Simulation summary

r2SCAN+rVV10 gives Ag_5 on clean W-terminated WC(0001) (lowest heaped or upright form) a shortest Ag-Ag distance within the cluster of 2.70 Å, a shortest distance to a surface W atom of 2.75 Å, a net Bader charge on the cluster of -0.94 e, a net Hirshfeld spin moment on the cluster of 0.0 μB and an adhesion energy against the free cluster frozen in this shape (positive if bound) of 8.89 eV.
r2SCAN+rVV10 gives a 3-atom Ag cluster on α-cristobalite SiO2(101) with 4.9 F per nm² (lowest heaped or upright form) a shortest Ag-Ag distance within the cluster of 2.59 Å, a shortest distance to a surface O atom of 2.53 Å, a net Bader charge on the cluster of 0.08 e, a net Hirshfeld spin moment on the cluster of 0.9 μB and an adhesion energy against the free cluster frozen in this shape (positive if bound) of 0.55 eV.
r2SCAN+rVV10 predicts that Ag_5/TiC(100) (clean surface) (lowest heaped or upright form) has a shortest Ag-Ag distance within the cluster of 2.75 Å, a shortest distance to a surface C atom of 2.17 Å, a net Bader charge on the cluster of 0.17 e, a net Hirshfeld spin moment on the cluster of 0.5 μB and an adhesion energy against the free cluster frozen in this shape (positive if bound) of 5.82 eV.
r2SCAN+rVV10 predicts that Ag_2 on fully CH3-terminated Si(111) (one CH3 on each top Si atom) (lowest heaped or upright form) (remark: may include a change of the surface itself) has a shortest Ag-Ag distance within the cluster of 2.53 Å, a shortest distance to a surface H atom of 2.23 Å, a net Bader charge on the cluster of -0.03 e, a net Hirshfeld spin moment on the cluster of 0.0 μB and an adhesion energy against the free cluster frozen in this shape (positive if bound) of 0.46 eV.
r2SCAN+rVV10 gives Ag5 cluster adsorbed on monolayer MoS2 (lowest heaped or upright form) (remark: the program warned about an electronic state) a shortest Ag-Ag distance within the cluster of 2.67 Å, a shortest distance to a surface S atom of 2.54 Å, a net Bader charge on the cluster of 0.54 e, a net Hirshfeld spin moment on the cluster of 0.5 μB and an adhesion energy against the free cluster frozen in this shape (positive if bound) of 2.38 eV.
r2SCAN+rVV10 predicts that Ag_3/TiN(100) (clean surface) (lowest flat-lying form) has a shortest Ag-Ag distance within the cluster of 2.64 Å, a shortest distance to a surface N atom of 2.40 Å, a net Bader charge on the cluster of -0.54 e, a net Hirshfeld spin moment on the cluster of 0.0 μB and an adhesion energy against the free cluster frozen in this shape (positive if bound) of 3.26 eV.
r2SCAN+rVV10 gives an adsorbed silver cluster of 3 atoms on clean monoclinic HfO2(-111) (lowest flat-lying form) a shortest Ag-Ag distance within the cluster of 2.67 Å, a shortest distance to a surface O atom of 2.33 Å, a net Bader charge on the cluster of 0.11 e, a net Hirshfeld spin moment on the cluster of 0.5 μB and an adhesion energy against the free cluster frozen in this shape (positive if bound) of 2.56 eV.
r2SCAN+rVV10 predicts that Ag_6 on Ru(0001)-(2×2)-O (0.25 ML, hcp sites) (lowest flat-lying form) (remark: the slab's magnetism may be an artefact) has a shortest Ag-Ag distance within the cluster of 2.70 Å, a shortest distance to a surface Ru atom of 2.75 Å, a net Bader charge on the cluster of 0.41 e, a net Hirshfeld spin moment on the cluster of 0.0 μB and an adhesion energy against the free cluster frozen in this shape (positive if bound) of 8.86 eV.